Calculated properties

Compound & Symmetry & System & Functional & Remark & ¹⁷⁷Hf Fermi contact hyperfine interaction [MHz] & Dipolar ¹⁷⁷Hf hyperfine coupling constant T (A∥ = a_iso + 2T) [MHz] \\
\hline
monoclinic HfO2 & - & Li_i, charge 0, spin 1/2, about C1 symmetry, nucleus: Hf with 7 O at 2.05 to 2.26 Å and 1 Li at 2.43 Å, with the most spin & r2SCAN on HSE06 geometries & hardly checked against measurements for such a metal; this charge is never the stable one; the orbital term is left out, and may be large; the isotropic part lacks core polarization & -13.8 & 6.20 \\
HfZrO4 & No. 7 & Fe_Hf, polar orthorhombic phase, Hf and Zr in alternate (001) planes, charge -1, spin 5/2, about C1 symmetry, nucleus: Hf with 7 O at 2.03 to 2.30 Å, 3.71 Å from the atom with the most spin & r2SCAN on HSE06 geometries & hardly checked against measurements for such a metal; the isotropic part lacks core polarization & 1.55 & 0.23 \\
HfSiO4 & I41/amd & Ge on Hf's site, charge -1, spin 1/2, about C2v symmetry, nucleus: Hf with 8 O at 2.10 to 2.26 Å, 6.59 Å from the atom with the most spin, mean of 4 alike & r2SCAN on HSE06 geometries & this charge is never the stable one; the isotropic part lacks core polarization & 3.41 & 0.21 \\